Computed values

When a neutral W-on-Mo antisite in WMoSSe3 in P21/m (24-atom cell, from the pure elements) is calculated with DFT-r2SCAN (remark: doubtful: it includes the strain energy of another functional's geometry), the defect formation enthalpy ΔHf is 0.38 eV.
When Al4 B1 Ga1 N6 in No. 143 is calculated with revTPSS, the theoretical largest gap near EF is 3.935 eV and the theoretical ε(lowest unoccupied) − ε(highest occupied) is 3.935 eV.
When Co1 Rh2 in No. 164 is calculated with DFT-PBEsol, the ΔEf is 0.06 eV per atom.
We ran rVV10 on Ca1 I6 Th1 in No. 12 (remark: without LO-TO splitting) and found that its highest Γ-point phonon frequency is 190 cm⁻¹.
We ran MACE-MPA-0 (machine-learned potential) on the neutral chlorine vacancy (V(Cl)) in cubic CsCdCl3 in No. 221 (35-atom cell, from the pure elements) and found that its defect formation enthalpy ΔHf is 1.47 eV.
When the (101) surface of Bi2 Ga2 Sn1 in No. 139 (7.5 Å film) is calculated with DFT-PBEsol, the surface formation energy is 0.41 J m-2.
When a sodium atom occupying a niobium lattice site (Na(Nb)) in Nb3 Te4 in No. 176 (1 in 18) is calculated with r²SCAN+SOC (remark: doubtful: it includes the strain energy of another functional's geometry), the substitution energy E_sub is 0.27 eV.
When the (100) surface of Mg2Zn3Te5 in I-4m2 (6.6 Å film) is calculated with HSE12, the theoretical lowest direct band-gap energy E_dir is 2.858 eV.
We ran DFT-PBEsol on a cadmium atom occupying a tin lattice site (Cd(Sn)) in columbite-type SnO2 (1 in 8) and found that its substitution energy E_sub is 5.57 eV.
We ran vdW-DF-cx on Al8 Ga3 La3 in No. 71 and found that its electronic DOS in a window of about ±0.4 eV centered on the Fermi energy is 0.362 states/eV per atom.
When the (110) surface of TaFeRhZn in F-43m (10.6 Å film) is calculated with rMS-RPBEl (remark: doubtful: it includes the strain energy of another functional's geometry), the surface formation energy is 2.34 J m-2.
We ran vdW-DF2 on a (110) surface slab of O2 Pb1 (about 9 Å thick, with S for the outermost O) and found that its ionization energy is 7.01 eV.